the gas-phase dissociative electron attachment e⁻ + SiH2I → SiH2 + I⁻ by PBE0-D3(BJ)//ωB97X-D3(BJ) (remark: not checked against measurements) => thermochemical threshold energy at 0 K -0.43 eV
hexafluoroacetylacetone (enol) adsorbed on bare β-Ga2O3(010), coverage 0.73 × 10¹⁴ cm⁻², molecular state by RPBE-D3//r2SCAN+rVV10 (remark: not checked against measurements; the surface is metastable, as it has a lower form; at best metastable, as a reacted form is lower in r2SCAN+rVV10; a bond of the surface opens) => adsorption energy (negative if bound) -1.41 eV
bare TiO₂ anatase (101), reaction Ti* + MoF6(g) → [1 Mo in Ti's place, with 2 F adsorbed]* + TiF4(g) at a top Ti atom (originally bonded to 5 O), 1.55 nm^2 surface supercell by HSE06-D3(BJ)//r2SCAN+rVV10 (remark: not checked against measurements) => reaction energy of the conversion -2.13 eV
tetragonal Hf₀.₅Zr₀.₅O₂ (P42/nmc) whose cation sites are 6.25% Y and 3.12% Ce and whose O sites are 1.56% vacant for charge compensation, zero external stress, random alloy modelled by one Zr₁₅Hf₁₄Y₂CeO₆₃ SQS by DFT-r2SCAN (remark: the same calculation in r2SCAN+rVV10 missed its lab check) => energy relative to the polar Pca21 phase 19.0 meV per formula unit
gaseous Ir(OMe)2, name: dimethoxoiridium by r2SCAN-D4//ωB97X-D3(BJ) (remark: not checked against measurements; a ground state's spin is unsure) => vertical ionization energy 7.93 eV, adiabatic ionization energy 7.24 eV, vertical electron affinity 0.98 eV, adiabatic electron affinity 1.57 eV
HfBr₄/Ru(0001), clean surface, coverage 0.99 × 10¹⁴ cm⁻², molecular state by r2SCAN+rVV10 => deformation energy of the surface 0.28 eV, deformation energy of the adsorbate 3.41 eV, interaction energy of the deformed adsorbate and surface -7.41 eV, nonlocal dispersion term of the adsorption energy -1.07 eV, zero-point energy change on adsorption 0.01 eV, highest harmonic wavenumber of the adsorbate 235 cm-1
aqueous-phase oxidation of Ge(SiH₃)(OH)₂-SiH₃ (a model cluster for SiGe) with Br₂ at the Ge-Si bond, one-step oxidation pathway at c_etchant = 1 M, model with 3 additional explicit H₂O by PBE0-D3(BJ)/SMD//B3LYP-D4 (remark: this method missed its lab check; ωB97M-V's barriers for Ge and SiGe are far above those from measured etch rates) => Gibbs energy barrier at 25 °C (largest rise from the reactants or any minimum reached first) 59.8 kJ/mol, log10 of the Eyring rate per bond in s⁻¹ (25 °C, 1 mol/L of etchant) 2.3
GaAs (F-43m) with C on 1.56% of the Ga sites (3.4×10²⁰ cm⁻³), periodic array of neutral dopants, at the undoped r2SCAN lattice, no spin-orbit coupling by DFT-r2SCAN (remark: not checked against measurements; its carriers are neither clearly free nor bound) => energy of the conduction valley at L relative to the band edge (undoped host) 0.410 eV
amorphous InGaZnO4, O atom (bonded to 2 In and 2 Zn; 3.92 Å from the defect) at interstitial H (charge -1; as a hydroxyl; nearest metals Zn at 2.4 Å, Ga at 2.5 Å, Ga at 2.5 Å, In at 2.7 Å and Zn at 3.2 Å) by LAK on r2SCAN geometries (remark: such values missed their lab check; a learned potential made the glass; metals trap two of the electrons, and in HSE06 such forms are almost never as stable as charge +1; includes a lasting rearrangement of the glass) => quadrupole coupling C_Q of ¹⁷O 1.52 MHz
amorphous Si₃N₄ with 4.3 NH₂ and 4.3 NH per 100 Å² of surface, reaction Mo(CO)6 → MoC6O6(NH2)* (in which the surface's Si-N bond parts, with what it took from the surface in brackets) at a full inhibitor layer of HCOOH (bound by HCOOH + NH2* → CHO2* + NH3; 4.3 per nm²), simulation cell cross-section 1.16 nm² by r2SCAN+rVV10 (remark: one patch of a glass that a learned potential made; the slab has a lower form) => reacting O-Si distance at the transition state 2.12 Å, reacting C-N distance at the transition state 1.47 Å, reacting Si-N distance at the transition state 1.93 Å
the gas-phase dissociative electron attachment e⁻ + PH2(NMe2) → PH2 + NMe2⁻ by PBE0-D3(BJ)//ωB97X-D3(BJ) (remark: not checked against measurements) => thermochemical threshold energy at 0 K 2.27 eV
clean TiN(100) surface, reaction MoOF4 → MoOF4* (between the inhibitors) at a full inhibitor layer of butanethiol (bound by BuSH → C4H9S* + ½ H2; 5.6 per nm²), less one molecule per cell,, simulation cell cross-section 1.78 nm² by rev-vdW-DF2//r2SCAN+rVV10 (remark: not checked against measurements; other bonds change too; the reference layer relaxed to a lower form) => reaction energy (from the separated reactants to the adsorbed products) -1.30 eV
a-WO₃ with 4.1 OH/nm² (W native oxide model), reaction O-H* + Hf(MeCp)2Me2 → O-Hf(MeCp)2Me* + CH4 (Hf(MeCp)2Me2 = dimethylbis(methylcyclopentadienyl)hafnium), lateral cell area 1.46 nm², under 10 Pa of gas by transition-state theory on r2SCAN+rVV10 (remark: this method missed its lab check on sticking probabilities; one patch of a glass that a learned potential made) => log10 of the net rate per site in s⁻¹, ignoring competing reactions (150 °C) 4.1, log10 of the net rate per site in s⁻¹, ignoring competing reactions (250 °C) 4.0, log10 of the net rate per site in s⁻¹, ignoring competing reactions (350 °C) 3.6, log10 of the net rate per site in s⁻¹, ignoring competing reactions (450 °C) 2.9
Ir(111) surface carrying 11.8 adsorbed fluorine atoms per nm², with no termination before adsorption, 0.76 nm^2 surface supercell by rev-vdW-DF2//r2SCAN+rVV10 (remark: r2SCAN+rVV10 missed its lab check on level shifts) => work function 8.23 eV, change in work function from the unmodified surface 2.46 eV
amorphous In-Ga-Zn oxide (In:Ga:Zn = 3:2:1), In atom (bonded to 6 O at 2.11 to 2.32 Å), defect-free, quenched sample 2 by LAK on r2SCAN geometries (remark: such values missed their lab check, which had only other elements; a learned potential made the glass) => quadrupole coupling C_Q of ¹¹⁵In 210 MHz
amorphous indium gallium zinc oxide with an atomic ratio of In:Ga:Zn = 3:1:1, Ga atom (bonded to 4 O; 3.83 Å from the defect) at an O vacancy (charge +2; the missing O was bonded to 3 In; nearest metals In at 2.6 Å, In at 2.6 Å, In at 2.7 Å, In at 3.1 Å and In at 3.5 Å) by DFT-r2SCAN (remark: such values missed their lab check; a learned potential made the glass; the sign means little, as η is near 1) => quadrupole coupling C_Q of ⁷¹Ga -15.7 MHz, field-gradient asymmetry η 0.98
amorphous indium gallium zinc oxide with an atomic ratio of In:Ga:Zn = 1:1:2, Zn atom (bonded to 4 O; 3.58 Å from the defect) at interstitial H (charge +1; as a hydroxyl; nearest metals Zn at 2.2 Å, Zn at 2.4 Å, Zn at 2.5 Å, Ga at 2.5 Å and In at 2.7 Å) by LAK on r2SCAN geometries (remark: such values missed their lab check; a learned potential made the glass) => quadrupole coupling C_Q of ⁶⁷Zn 23.7 MHz
Ta(NtBu)(NEt2)3 adsorbed on Si(111), with one H on each top Si atom, coverage 0.65 × 10¹⁴ cm⁻², molecular state by r2SCAN+rVV10 (remark: not checked against measurements) => adsorption energy (negative if bound) -0.72 eV
NbS (space group P-6m2) by r2SCAN + spin-orbit coupling (remark: not checked against measurements) => squared Drude plasma energy (along a) 30.1 eV², squared Drude plasma energy (along c) 50.7 eV²
zincblende Si₀.₅Ge₀.₅, Li hopping between interstitial positions, an ordered alloy, path: the lowest for long-range travel, charge +1 by DFT-PBEsol (remark: a rival form or path lies close; not checked against measurements) => migration volume (positive if pressure raises the barrier) 2.9 Å³, slope of the migration barrier with tensile biaxial strain in the (001) plane -18 meV/%, slope of the migration barrier with tensile strain under uniaxial stress along [110] (minimum over orientations) -19 meV/%, slope of the migration barrier with tensile strain under uniaxial stress along [110] (maximum over orientations) 2 meV/%
Si (Fd-3m) with Sn on 1.56% of the Si sites (7.7×10²⁰ cm⁻³), periodic array of neutral dopants, at the undoped r2SCAN lattice, no spin-orbit coupling by HSE06 on r2SCAN geometries (remark: not checked against measurements) => band velocity relative to the undoped band's (corrected for the array's band folding, conduction band, at the level that one electron per dopant would reach) 1, spectral weight kept by the unfolded band (conduction band, at the level that one electron per dopant would reach) 98 %, share of the band on Sn (conduction band, at the level that one electron per dopant would reach) 2.1 %, share of the band on the replaced atom before doping (conduction band, at the level that one electron per dopant would reach) 1.6 %
reaction acac* → CH3CCHC(CH3)O* + O* on Si-terminated CoSi2(111), acac: acetylacetonate by harmonic transition-state theory on r2SCAN+rVV10//rev-vdW-DF2 (remark: the same calculation in rev-vdW-DF2 missed its lab check on barriers) => log10 of the forward rate constant in s⁻¹ (200 °C) 7.8, log10 of the forward rate constant in s⁻¹ (300 °C) 8.4, log10 of the forward rate constant in s⁻¹ (400 °C) 8.8, log10 of the backward rate constant in s⁻¹ (300 °C, per site at unit coverages) 8.5
gas-phase dissociative electron attachment e⁻ + AlMe3(py) → AlMe3⁻ + pyridine, py: pyridine by ωB97M-V//ωB97X-D3(BJ) (remark: not checked against measurements) => thermochemical threshold energy at 0 K 1.27 eV
3C-SiC (F-43m) with Ga on 3.12% of the Si sites (1.5×10²¹ cm⁻³), periodic array of neutral dopants, at the undoped r2SCAN lattice, no spin-orbit coupling by TASK on r2SCAN geometries (remark: not checked against measurements) => Fermi level below the valence band edge (undoped host with as many holes in jellium) 0.165 eV